Computed values

A (0001)-oriented film of RuIr2Co2 (about 10 Å thick (on the ordered crystal's own axes), with Ag for the outermost Ir) was studied in GGA-PBEsol, where its calculated band gap equals 0.00 eV.